First-principles data

Within optB88-vdW//r²SCAN+rVV10, the reaction [C5H4N]* + Mo(CO)6 → [C5H4N]Mo(CO)5* + CO at a full inhibitor layer of pyridine (bound by pyridine → C5H4N* + ½ H2; 4.5 per nm²) on clean TiN(100) (simulation cell cross-section 1.78 nm²) (remark: not checked against measurements; from a constrained structure, not a true saddle; its electronic state is in doubt) is found to have an activation barrier (from the adsorbed state) of 5.60 eV.

Within optB88-vdW//r²SCAN+rVV10, the reaction Si-H* + MoOCl4 → Si-Cl* + MoHOCl3 on H-terminated Si(110) (one H per top-layer Si atom) (simulation cell cross-section 1.25 nm²) (remark: r2SCAN+rVV10 missed its lab check on barriers; an electron probably moves on adsorption; the path was followed in a higher electronic state) is found to have an activation barrier (from the adsorbed state) of 1.38 eV.

Within rev-vdW-DF2//r²SCAN+rVV10, the reaction Si-H* + Ru(dmbd)(CO)3 → Si-Ru(CO)3(dmbd·H)* (Ru(dmbd)(CO)3 = tricarbonyl(2,3-dimethylbutadiene)ruthenium) on H-terminated Si₀.₅Ge₀.₅(100)-(2×1) (one H per dimer atom) (simulation cell cross-section 1.22 nm²) (remark: r2SCAN+rVV10 missed its lab check on barriers; one random arrangement of the alloy; the saddle may be that of another motion) is found to have an activation barrier (from the adsorbed state) of 1.38 eV and a transition-state energy (relative to the separated reactants) of 0.87 eV.

Within HSE06-D3(BJ)//r²SCAN+rVV10, the reaction Mo(PhEt)(PhEt·H)* + H2 → Mo(PhEt·H)(H2)* + PhEt on O-Mo(PhEt)(PhEt·H)*-modified a-Al₂O₃ (7.2 OH per square nanometre), the chemisorbed product of O-H* + Mo(PhEt)2 → O-Mo(PhEt)(PhEt·H)* (simulation cell cross-section 2.22 nm²) (remark: not checked against measurements; a lower path may exist; one patch of a glass that a learned potential made; the slab has a lower form) is found to have an activation barrier (from the adsorbed state) of 1.18 eV and a transition-state energy (relative to the separated reactants) of 1.10 eV.

Within RPBE//r²SCAN+rVV10, the reaction C5H7N2* + H2O → IMe + OH* at a full inhibitor layer of 1,3-dimethylimidazol-2-ylidene (bound by IMe → C5H7N2* + ½ H2; 3.8 per nm²) on bare (0001) face of ruthenium (simulation cell cross-section 1.57 nm²) (remark: r2SCAN+rVV10 missed its lab check on layers' densities and losses) is found to have an activation barrier (from the adsorbed state) of 2.03 eV, a transition-state energy (relative to the separated reactants) of 1.97 eV, a reaction energy (from the separated reactants to the adsorbed products) of 1.19 eV, a reaction energy (from the separated reactants to the separated products) of 0.04 eV, a reaction energy (from the separated reactants to the separated products, with the surface annealed) of -0.69 eV and a desorption energy of the gaseous product of -1.15 eV.

The reaction CH3O3S* → CH3* + O3S* at a full inhibitor layer of methanesulfonic acid (bound by MeSO3H → CH3SO3* + ½ H2; 5.9 per nm²) on bare Mo(110) (1.54 nm² cell) was studied in rev-vdW-DF2//r²SCAN+rVV10 (remark: r2SCAN+rVV10 missed its lab check on layers' densities and losses; from a constrained structure, not a true saddle; its electronic state is in doubt; other bonds change too; the path was followed in a higher electronic state; the saddle may be that of another motion), where its activation barrier equals 1.38 eV.

The reaction Si-H* + Hf(NMe2)4 → Si-NMe2* + HfH(NMe2)3 (Hf(NMe2)4 = tetrakis(dimethylamido)hafnium) on β-Si₃N₄(0001) surface terminated with 6.0 Si-H and 6.0 NH groups per nm² (simulation cell cross-section 1.50 nm²) was studied in r²SCAN+rVV10 (remark: this method missed its lab check on barriers), where its activation barrier (from the adsorbed state) equals 1.30 eV and its transition-state energy (relative to the separated reactants) equals 0.46 eV.

Within r²SCAN+rVV10, the reaction [C2H3O2]* + MoO2Cl2 → Cl* + [C2H3O2]MoO2Cl* at a full inhibitor layer of acetic acid (bound by AcOH → C2H3O2* + ½ H2; 5.2 per nm²) on bare c-TaN(100) (distorted) (simulation cell cross-section 1.54 nm²) (remark: not checked against measurements; an unconfirmed saddle; the adsorbed precursor is ionized, so this holds only at about one per cell; the ideal slab's distortion is peculiar to this cell) is found to have an activation barrier (from the adsorbed state) of 0.99 eV.

The reaction O-[C4H12NSi]* + Hf(OiPr)4 → O-Hf(OiPr)3* + [C4H12NSi]OiPr (Hf(OiPr)4 = tetraisopropoxohafnium) at a full inhibitor layer of bis(dimethylamino)dimethylsilane (bound by SiMe2(NMe2)2 + H* → SiC4H12N* + C2H7N; 1.7 per nm²) on amorphous HfO2 with 6.7 OH per nm² (1.19 nm² cell) was studied in r²SCAN+rVV10 (remark: not checked against measurements; crowded by its periodic images; one patch of a glass that a learned potential made), where its activation barrier (from the adsorbed state) equals 1.97 eV.

The reaction Ru(cymene)(chd) → Ru(cymene)* + chd (Ru(cymene)(chd) = (1,3-cyclohexadiene)(p-cymene)ruthenium) on amorphous Ta2O5 with 4.7 OH per nm² (1.27 nm² cell) was studied in rev-vdW-DF2//r²SCAN+rVV10 (remark: r2SCAN+rVV10 missed its lab check on barriers; a lower path may exist; one patch of a glass that a learned potential made; the slab has a lower form), where its activation barrier (from the adsorbed state) equals 2.39 eV and its transition-state energy (relative to the separated reactants) equals 1.19 eV.

Within rev-vdW-DF2//r²SCAN+rVV10, the reaction Ru(PhEt)(Et-chd) → Ru(PhEt)* + Et-chd* (with further changes of bonds; Ru(PhEt)(Et-chd) = (1-ethyl-1,4-cyclohexadiene)(ethylbenzene)ruthenium) on bare (001) face of TiSi₂ in the C54 structure (Strukturbericht notation) (simulation cell cross-section 1.57 nm²) (remark: r2SCAN+rVV10 missed its lab check on barriers; a higher saddle may lie on the way; crowded by its periodic images; other bonds change too; the adsorbed molecule has a nearly broken bond; the saddle may be that of another motion; the slab has a lower form) is found to have an activation barrier (from the adsorbed state) of 0.35 eV.

The reaction Ru(EtCp)2 → Ru(EtCp)* + EtCp* (Ru(EtCp)2 = bis(ethylcyclopentadienyl)ruthenium) on bare (110) face of copper (simulation cell cross-section 1.08 nm²) was studied in r²SCAN+rVV10 (remark: this method missed its lab check on barriers; crowded by its periodic images; the saddle covers only part of the step), where its activation barrier (from the adsorbed state) equals 1.02 eV.

Within r²SCAN+rVV10, the reaction Hf(NMe2)4 → C8H23HfN4* + H* (by C-H scission; Hf(NMe2)4 = tetrakis(dimethylamido)hafnium) on clean RuO₂(110) (simulation cell cross-section 1.18 nm²) (remark: this method missed its lab check on barriers; r2SCAN+rVV10's magnetism here may be an artefact) is found to have an activation barrier (from the adsorbed state) of 0.24 eV and a transition-state energy (relative to the separated reactants) of -4.55 eV.

Within ωB97M-V//r²SCAN+rVV10, the reaction C2F3O2* + H2O → CF3COOH + OH* at a full inhibitor layer of CF3COOH (bound by CF3COOH + OH* → C2O2F3* + H2O; 3.4 per nm²) on amorphous SiO2 with 4.1 OH per nm² (1.45 nm² cell) (remark: r2SCAN+rVV10 missed its lab check on layers' densities and losses; an unconfirmed saddle; one patch of a glass that a learned potential made; the slab has a lower form) is found to have an activation barrier (from the adsorbed state) of 0.81 eV and a transition-state energy (relative to the separated reactants) of 0.28 eV.

The reaction Ru(acac)2(CO)2 → Ru(acac)(CO)2* + acac* (Ru(acac)2(CO)2 = bis(acetylacetonato)dicarbonylruthenium) on amorphous TiO₂ with 4.1 OH/nm² (simulation cell cross-section 1.46 nm²) was studied in optB88-vdW//r²SCAN+rVV10 (remark: r2SCAN+rVV10 missed its lab check on barriers; a lower, reacted state exists; one patch of a glass that a learned potential made; the saddle may be that of another motion), where its activation barrier (from the adsorbed state) equals 0.62 eV.

The reaction MoCl5 → MoCl4* + Cl* at a full inhibitor layer of aniline (bound by aniline → C6H6N* + H*; 3.6 per nm²) on bare CoSi2(111), ending in a Si-Co-Si trilayer (1.10 nm² cell) was studied in r²SCAN+rVV10 (remark: not checked against measurements; an unconfirmed saddle; the adsorbed precursor is ionized, so this holds only at about one per cell), where its activation barrier (from the adsorbed state) equals 0.30 eV.

Within rev-vdW-DF2//r²SCAN+rVV10, the reaction C3H4F3S* → C3H4F3* + S* at a full inhibitor layer of CF3C2H4SH (bound by CF3C2H4SH → C3H4SF3* + ½ H2; 6.1 per nm²) on bare (110) face of tungsten (simulation cell cross-section 1.48 nm²) (remark: r2SCAN+rVV10 missed its lab check on layers' densities and losses; the top and products are at different molecules of the layer) is found to have an activation barrier of 0.50 eV.

Within r²SCAN+rVV10, the reaction HfCp(NMe2)3 → Hf(C5H5)(NMe2)2* + NMe2* (HfCp(NMe2)3 = (cyclopentadienyl)tris(dimethylamido)hafnium) on bare NiAl(110) (0.92 nm² cell) (remark: this method missed its lab check on barriers; crowded by its periodic images; the saddle may be that of another motion) is found to have an activation barrier (from the adsorbed state) of 0.58 eV and a transition-state energy (relative to the separated reactants) of -0.88 eV.

Within HSE06-D3(BJ)//r²SCAN+rVV10, the reaction MoO2Br2 → MoO2Br* + Br* (with one of the surface's O pulled off it and onto the Mo in the product's settled form) on wurtzite CoO(0001) with 5.7 bridging OH per nm² (a model of cobalt's native oxide) (1.40 nm² cell) (remark: r2SCAN+rVV10 missed its lab check on barriers; a lower path may exist; an unconfirmed saddle; includes a rearrangement of the surface) is found to have an activation barrier (from the adsorbed state) of 1.14 eV.

Within r²SCAN+rVV10, the reaction CoCp2 → Co(C5H5)* + C5H5* (CoCp2 = bis(cyclopentadienyl)cobalt) at a full inhibitor layer of acetic acid (bound by AcOH → C2H3O2* + ½ H2; 6.8 per nm²), less one molecule per cell, on bare (0001) face of cobalt (simulation cell cross-section 1.47 nm²) (remark: not checked against measurements; a structure isn't fully relaxed; from a constrained structure, not a true saddle; its electronic state is in doubt; the inhibitors move aside, over an unknown barrier) is found to have an activation barrier (from the adsorbed state) of 3.99 eV.